Q: What does rev-vdW-DF2 give for a layer of adsorbed CH3O on silicon-terminated NbSi2 (10-12) (slab cell with a surface area of 1.53 nm²)?
A: The work function at a coverage of 0.7 per nm² is 4.52 eV, the mean net charge per adsorbate from Bader analysis, coverage 0.7 per nm² is -0.79 e, the work function at a coverage of 2.6 per nm² is 3.58 eV, the mean net charge per adsorbate from Bader analysis, coverage 2.6 per nm² is -0.82 e, the work function at a coverage of 3.9 per nm² is 3.12 eV and the mean net charge per adsorbate from Bader analysis, coverage 3.9 per nm² is -0.83 e.

Q: What does r²SCAN+rVV10 give for Ni lattice-matched in-plane to an Au(110) substrate (2 ML coverage) (remark: two layers have merged into one denser, buckled layer)?
A: The surface work function is 5.04 eV, the shortest distance between the first layer and substrate Au atoms is 2.70 Å, the Bader charge per atom in the first layer is 0.16 e, the magnitude of the Hirshfeld spin moment per top-layer atom is 0.91 μ_B and the d-band center of the top layer relative to the Fermi level is -1.80 eV.

Q: What does PBEsol on rescaled r²SCAN geometries give for a free-standing (110) nanofilm (thickness 3.03 nm) of Al3Sc (Pm-3m, No. 221) (21-layer slab, Al-terminated on both sides) (remark: this method missed its lab check on elements' work functions)?
A: The Φ is 4.08 eV.

Task: estimate the rev-vdW-DF2 result for adsorbed NO on the (321) surface of molybdenum (slab cell with a surface area of 1.11 nm²).
Answer: work function at a coverage of 5.4 per nm² 5.52 eV, mean net charge per adsorbate from Bader analysis, coverage 5.4 per nm² -1.31 e, work function at a coverage of 9.0 per nm² 6.32 eV, mean net charge per adsorbate from Bader analysis, coverage 9.0 per nm² -1.19 e, work function at a coverage of 10.8 per nm² 6.62 eV and mean net charge per adsorbate from Bader analysis, coverage 10.8 per nm² -1.13 e

Task: estimate the rev-vdW-DF2 result for an adlayer of CH3O on Si-terminated C49-TiSi2(021) (axes a < c < b) (1.36 nm² cell) (remark: the surface itself rearranges).
Answer: work function at a coverage of 8.8 per nm² 3.07 eV, mean net charge per adsorbate from Bader analysis, coverage 8.8 per nm² -0.83 e, work function at a coverage of 9.6 per nm² 2.92 eV and mean net charge per adsorbate from Bader analysis, coverage 9.6 per nm² -0.82 e

Q: What does DFT (r2SCAN) give for a free-standing (110) nanofilm (thickness 2.95 nm) of RuAl (Pm-3m, No. 221) (slab of 14 atomic layers, ordered N adlayer (7.9 atoms/nm²) on the top surface) (remark: this method missed its lab check on elements' work functions; magnetic here, unlike the bulk, perhaps spuriously)?
A: The average work function of the top and bottom surfaces is 5.27 eV.

Task: estimate the RPBE//r²SCAN+rVV10 result for N-adsorbed NiAl(110) (θ = 4.3 N/nm², initially adsorbate-free surface) (0.92 nm² slab cell) (remark: a rebuilt layer, which a real surface needn't reach; r2SCAN+rVV10 missed its lab check on level shifts).
Answer: surface work function 4.43 eV and Δφ vs. the unmodified surface -0.19 eV

Q: What does PBEsol on rescaled r²SCAN geometries give for a free-standing 1.12 nm thick (100) film of PtSi (Pnma) (16 atomic layers, both faces Si-terminated and cut 0.96 Å above the next Pt layer) (remark: this method missed its lab check on elements' work functions)?
A: The Φ is 4.99 eV.